Calculated properties

With r²SCAN + a Boltzmann size-effect model, we obtain for LiPd in P-6m2, hexagonal ((10-10) top surface, current along [-12-10], single crystal with fully diffuse surfaces) (remark: not checked against measurements; its bulk resistivity comes from a calculation that missed its lab check) a film resistivity ρ at t = 5 nm, T = 295 K of 7.36 micro-ohm cm, a film resistivity ρ at t = 10 nm, T = 295 K of 5.16 micro-ohm cm and a film resistivity ρ at t = 20 nm, T = 295 K of 3.91 micro-ohm cm. With LAK on r²SCAN geometries, we obtain for a Ga atom (bonded to 5 O at 1.88 to 2.00 Å) in amorphous InGaZnO4 (cooled at 270 K/ps) (defect-free, quenched sample 7) (remark: such values missed their lab check; a learned potential made the glass; the sign means little, as η is near 1) a ⁷¹Ga C_Q of -17.1 MHz. With r²SCAN+rVV10, we obtain for the reaction OH(surface) + 1/2 Br2(g) → Br(surface) + 1/2 O2(g) + 1/2 H2(g) on OH-terminated a-Al2O3 (rearranged) after substitution of Br for 1.8 OH per nm² (1.11 nm² cell) (remark: not checked against measurements; a rebuilt layer, which a real surface needn't reach; one patch of a glass that a learned potential made) a mean ΔE_rxn from zero up to this coverage of 1.73 eV. Calculations on the reaction [C11H19O2]* + RuO4 → [C11H19O2]O2RuO2* at a full inhibitor layer of 2,2,6,6-tetramethyl-3,5-heptanedione (enol) (bound by Hthd + OH* → C11H19O2* + H2O; 1.4 per nm²), less one molecule per cell, on OH-terminated amorphous SiO2 (4.1 OH nm⁻²) (1.45 nm² cell) with optB88-vdW//r²SCAN+rVV10 (remark: not checked against measurements; one patch of a glass that a learned potential made; other bonds change too; the slab has a lower form) yield a ΔEr for forming the adsorbed products from the non-interacting reactants of -1.25 eV. With PBEsol on HSE06 geometries, we obtain for the selenium–vacancy pair (Se_{Si}–V_{Si}) in diamond cubic silicon in Fd-3m, cubic (charge -1, spin 1/2, about Cs symmetry, nucleus: Si with 3 Si at 2.36 to 2.43 Å, with the most spin, mean of 2 alike) (remark: not a gapped ground state in this method; sensitive to the k-mesh) an atomic spin population (Voronoi partitioning) of 0.132 electrons. With r²SCAN+rVV10, we obtain for a near-interface O dangling bond back-bonded to two Al for amorphous Al2O3 on monolayer MoS2 (1.8 Å into the amorphous Al2O3 from interface 1) (remark: one site in one model; shallow levels aren't counted) a lowest-energy charge state throughout the monolayer MoS2 gap of -1 e. Calculations on a free-standing (111) slab of polar orthorhombic (Pca21) HfO2 with 5 cation layers (polar axis c, at -3% biaxial strain, bare, faces named by its polarization as cut) with r²SCAN+rVV10 (remark: not checked against measurements; the film left that phase as it relaxed, and what it became depends on the search) yield a (E_slab − N·E_bulk)/(2A), with E_bulk at the same strain as the slab of 1.465 J m-2, an energy above the unstrained bulk P21/c phase of 518.5 meV per cation and a vacuum level step across the film (positive-polarization side minus negative-polarization side) of -0.01 eV. Calculations on titanium monosulfide (TiS) in P-6m2, hexagonal (r2SCAN structure) with PBEsol + Boltzmann transport with a constant relaxation time (remark: the same calculation in r2SCAN missed its lab check on Hall coefficients for a constant mean free path; a component's sign depends on the scattering that is assumed) yield an ordinary Hall effect (OHE) coefficient in a weak a-axis magnetic field at 295 K (negative for electrons) of 127 ×10⁻¹⁰ m³/C, an ordinary Hall coefficient R0 in the low-field limit (T = 295 K, H ∥ c, negative for electrons) of 64.6 ×10⁻¹⁰ m³/C and a low-field ordinary Hall constant at 295 K, averaged over field directions (positive if hole-like) of 106 ×10⁻¹⁰ m³/C. Calculations on WF6 on a β-Si3N4(0001) substrate with OH and NH areal densities of 6.0 and 6.0 nm⁻², respectively (coverage 0.67 per nm², intact) with r²SCAN+rVV10 (remark: the surface is metastable, as it has a lower form; a bond of the surface opens) yield a surface deformation energy of 1.68 eV, a distortion energy of the adsorbate, E_dist,ads of 2.50 eV, an interaction energy of the deformed adsorbate and surface of -4.89 eV and a dispersion component of the adsorption energy from the nonlocal correlation functional of -0.37 eV. Calculations on oxygen vacancy (V_O) in amorphous indium gallium zinc oxide with In:Ga:Zn = 3:1:2 with HSE06 (relaxed in HSE06) + transition-state theory with r²SCAN prefactors (remark: a learned potential made the glass; not checked against measurements) yield a standard deviation over samples of the activation energy of the defect's diffusivity at charge +2, 100 to 400 °C of 0.19 eV. With binary-encounter-Bethe (BEB) theory on Hartree-Fock orbitals with an ωB97M-V threshold, we obtain for gaseous Ti(NMe2) (name: (dimethylamido)titanium) (remark: not checked against measurements; Hartree-Fock's electronic state may differ from DFT's; a ground state's spin is unsure) a σ_ion (total, electron impact, 50 eV) of 12.3 Å², a σ_ion (total, electron impact, 70 eV) of 12.7 Å², a σ_ion (total, electron impact, 100 eV) of 12.1 Å², a σ_ion (total, electron impact, 200 eV) of 9.54 Å², a σ_ion (total, electron impact, 500 eV) of 5.61 Å² and a σ_ion (total, electron impact, 1000 eV) of 3.41 Å². Calculations on the loss of I⁻ from CHF2I on gas-phase electron attachment to leave neutral CHF2 with ωB97M-V//ωB97X-D3(BJ) (remark: not checked against measurements) yield a thermodynamic threshold (T = 0 K) of -0.74 eV. With r²SCAN-D4/SMD//B3LYP-D4 with 12 explicit outer waters, we obtain for [Mo(H2O)6]³⁺ + NH2OH ⇌ [Mo(NH2OH)(H2O)5]³⁺ + H2O in water (ligand, in any protonation state: hydroxylamine) (remark: the same calculation in ωB97M-V/SMD missed its lab check; the method's mean absolute error on like measurements is 1.9 log units) a log10 of the complex formation constant at 25 °C of 4.9. With PBEsol, we obtain for ZrO2:La (12.5 cat%) in the monoclinic P21/c phase with compensating V_O on 3.12% of sites (stress-free, one quasi-random Zr28La4O62 cell) (remark: not checked against measurements) a shortest edge length of the pseudo-cubic unit cell of 5.207 Å, a bpc (apc ≤ bpc ≤ cpc) of 5.257 Å and a max(apc, bpc, cpc) of 5.349 Å. Calculations on the gas-phase dissociative electron attachment e⁻ + IrCp(CO)(PMe3) → Ir(CO)(PMe3)⁻ + Cp with PBE0-D3(BJ)//ωB97X-D3(BJ) (remark: not checked against measurements) yield a thermodynamic threshold (T = 0 K) of 3.12 eV. Calculations on CH3CH2OH* dissociation to CH3CH2O* + H* at the (0001) surface of ruthenium with rev-vdW-DF2 yield a breaking O-H bond distance at the TS of 1.43 Å, a rigid-slab imaginary frequency at the first-order saddle point, given as a positive number of 1175 cm-1, a net Bader charge of the adsorbate at the transition state of -0.34 e and a ΔE_ZPE‡ for the forward reaction of -0.24 eV. Calculations on an extra F atom at an interstitial site in a stack of monoclinic HfO2(001) between Ti3AlC(001) electrodes (7.6 Å from the electrode's outer plane at interface 1, in the monoclinic HfO2, 7.5×10¹³ per cm²) with HSE06 (remark: one site in one model; the defect moves or rebonds away from this site; run without spin; only one void was searched; not checked against measurements) yield a defect formation energy at the electrode Fermi level, referenced to F2 molecules of -4.10 eV. Calculations on an O atom (bonded to 2 Ga and 1 Zn at 1.86 to 2.01 Å) in amorphous mixed oxide of indium, gallium and zinc in the atomic proportions 1:1:2 (defect-free, quenched sample 3) with HSE06 on r²SCAN geometries (remark: such values missed their lab check; a learned potential made the glass) yield a ¹⁷O quadrupole coupling constant (C_Q) of 4.85 MHz. Calculations on boron substituting for oxygen (B_{O}) in ordered Hf0.5Zr0.5O2 in P-1, triclinic (an ordered alloy, on the 2i site with 1 Hf + 2 Zr + 1 O neighbours at a mean 2.20 Å, with the pure elements as reservoirs) with rev-vdW-DF2 with HSE06 band edges (remark: an unsure finite-size correction; not checked against measurements) yield a defect formation enthalpy with the Fermi energy at midgap of 5.04 eV and a most stable charge state with the Fermi level at midgap of 5 e. Calculations on a vertical heterostructure of WSe2, MoSe2 and WSe2 monolayers stacked AbA CaC AbA from the bottom up (sites lettered from the bottom, anions in capitals, strained to a common lattice) with LDA (remark: not checked against measurements) yield a van der Waals gap between the facing atomic planes of layers 1 and 2 from the bottom of 3.068 Å and a van der Waals gap between the facing atomic planes of layers 2 and 3 from the bottom of 3.068 Å. Calculations on a parallel bilayer of GaSe-type AlS on H-MoTe2 in AbA CaaC stacking (sites lettered from the bottom, anions in capitals, strained to a common lattice) with rev-vdW-DF2 (remark: not checked against measurements) yield a Δφ (electrostatic potential in vacuum, above minus below) of 50.2 mV, an in-plane rigid-layer mode frequency of 16.1 cm-1 and a rigid-layer breathing mode frequency of 32.6 cm-1. Calculations on gaseous Cr(CO)2 (name: dicarbonylchromium) with CCSD(T)//ωB97X-D3(BJ) yield an ionization energy without geometry relaxation of 5.59 eV and an AIE of 5.30 eV. With binary-encounter-Bethe (BEB) theory on Hartree-Fock orbitals with an ωB97M-V threshold, we obtain for gaseous AsCl2 (name: arsenic dichloride) (remark: not checked against measurements) a total electron-impact ionization cross section at the peak of 9.83 Å² and an electron energy at the peak of the ionisation cross section of 66 eV. Calculations on an aluminum vacancy (V_{Al}) in Al2La in Fd-3m, cubic with PBEsol + transition-state theory with r²SCAN vibrations (remark: the same calculation in r2SCAN missed its lab check on diffusion in compounds) yield a lg D of the migrating defect, D in cm² s⁻¹, 300 °C of -9.5. Calculations on the gas-phase reaction HfCp(NMe2)3 → HfCpH(NMe2)2 + MeN=CH2 with transition-state theory on ωB97M(2)//PBE0-D3(BJ) (remark: not checked against measurements) yield a common logarithm of the unimolecular rate coefficient in the high-pressure limit (s⁻¹), 200 °C of -8.7, a common logarithm of the unimolecular rate coefficient in the high-pressure limit (s⁻¹), 300 °C of -5.0 and a common logarithm of the unimolecular rate coefficient in the high-pressure limit (s⁻¹), 400 °C of -2.3. Calculations on [Pd(H2O)4]²⁺ + C3H2O4²⁻ = [Pd(C3H2O4)(H2O)2] + 2 H2O (aqueous) (ligand, in any protonation state: malonate) with PBE0-D3(BJ)/SMD//B3LYP-D4 with no outer waters (remark: the same calculation in ωB97M-V/SMD missed its lab check; the method's mean absolute error on like measurements is 8.8 log units) yield a log10 of the complex formation constant at 25 °C of 26.8. With ωB97M-V//ωB97X-D3(BJ), we obtain for the gas-phase ion-pair formation e⁻ + GeFBr3 → GeFBr2⁺ + Br⁻ + e⁻ (remark: not checked against measurements) a thermodynamic threshold (T = 0 K) of 8.40 eV. Calculations on gaseous SiH(OSiH3) (name: hydrido(siloxo)silicon) with ωB97X-D3(BJ) yield a Hirshfeld charge of the silicon centre of 0.28 e, a Hirshfeld atomic charge of the terminal H on the Si centre of -0.12 e and a Hirshfeld charge on the siloxo ligand of -0.17 e. Calculations on the removal of one bromine atom from an isolated SiF2BrI molecule to leave SiF2I with B2GP-PLYP-D3(BJ)//ωB97X-D3(BJ) (remark: not checked against measurements) yield a bond dissociation energy D_0 of 3.95 eV. Calculations on Al on Ga's site in β-Ga2O3 in C2/m (tetrahedral Ga site, neutral, averaged over directions) with PBEsol (partly with r²SCAN force constants) + T-matrix and Boltzmann transport (remark: the same calculation in r2SCAN missed its lab check) yield a critical defect density nc for a 10% loss of lattice thermal conductivity (LTC) at 300 K of 2.9e+20 per cm³. With r2SCAN, we obtain for a V_O–La complex (2 La in place of 2 Hf adjacent to the vacancy) near the HfO2/In2O3 interface (both amorphous) (1.0 Å into the amorphous HfO2 from interface 1) (remark: one site in one model; a metastable level in HSE06; the same calculation in HSE06 missed its lab check) a (+2/+1) charge transition level above the VBM of amorphous In2O3 of 0.84 eV and a (+1/0) charge transition level above the VBM of amorphous In2O3 of 0.26 eV. With r2SCAN, we obtain for Sc,Ta-codoped polar orthorhombic Hf0.5Zr0.5O2 (Pca2₁) with 3.12% Sc and 3.12% Ta on the cation sites (stress-free, one quasi-random Hf15Zr15ScTaO64 cell, single domain, axis 1 the long one and 3 along the polarization as counted from fluorite) (remark: not checked against measurements) a piezoelectric strain constant d33 of -1.7 pm/V, a piezoelectric strain constant d31 of -4.2 pm/V, a piezoelectric strain constant d32 of -2.2 pm/V, a piezoelectric strain constant d15 of -3.8 pm/V, a piezoelectric strain constant d24 of 7.4 pm/V and an effective thin-film piezoelectric constant d33,f, clamped in plane, along c of -3.52 pm/V.